Calculated properties

At the harmonic transition-state theory on rev-vdW-DF2 level, the elementary step Ir(CH<sub>2</sub>CHCH<sub>2</sub>)(CO)<sub>3</sub>* → Ir(CH<sub>2</sub>CHCH)(CO)<sub>3</sub>* + H* on NH-covered Ir(111) with 5.6 preadsorbed NH per nm² (in-plane cell area 1.61 nm²) (remark: this method missed its lab check on clean surfaces' barriers; a bond is so stretched that an adsorbate may be little more than its pieces; a ligand is bound by another atom than usual; the layer rearranges into a higher form than its reference, and a lower one may exist; an adsorbed state may be short-lived; the layer has a lower arrangement that the search missed; the barrier may be far too high, as the path may not begin at the reactant's lowest pose; the search may have missed a lower arrangement of the layer; may be too fast, as any rise to the separated fragments isn't counted) shows a lg(k<sub>fwd</sub>/s⁻¹) at 200 °C of 7.2, a lg(k<sub>fwd</sub>/s⁻¹) at 300 °C of 8.3 and a lg(k<sub>fwd</sub>/s⁻¹) at 400 °C of 9.0.

At the r2SCAN+rVV10 level, an adsorbed W monomer on a pseudomorphic Pd double layer on Mo(110) (remark: a lower site may have been missed; the adatom is metastable, as it's lower once it enters or rearranges the surface; the adatom is partly embedded, or the surface buckles under it; the added element's arrangement is assumed) shows a shortest distance to an Pd atom at the most stable adsorption site of 2.33 angstrom, an elevation above the unadsorbed surface's outermost atom at the energetically lowest site of 1.17 angstrom, an atoms-in-molecules (AIM) charge at the lowest-energy site of 0.98 e and an abs(μ<sub>spin</sub>) on the adatom (Hirshfeld, lowest site) of 0.95 Bohr magnetons.

According to B3LYP-D4/C-PCM, the intermediate in the aqueous cleavage of the Si-O bond of Si(CH3)2-O in the ring Si(CH3)2O(SiH2O) (a cluster model of a low-k organosilicate) by acid hydrolysis with H3O⁺ (3 further explicit waters, etchant at 1 mol/L, associative path; at this point: adduct) has a d(Si–O) for the bond to the leaving group of 1.742 angstrom.

According to r2SCAN on r2SCAN+rVV10 geometries, the reaction Si-H + HBr → Si-Br + H2 of one molecule with one Si-H bond in hydrogenated amorphous silicon carbide (SiC:H) with 42% H (modelled as Si40C44H60) (at one 1.49 Å bond picked for a low transition state, with the attacked Si bonded to 1 H and 3 C, and the leaving H to 1 Si) (remark: not checked against measurements; the glass is a bond-switching model) has an encounter complex energy relative to the infinitely separated molecule and glass of 0.32 eV.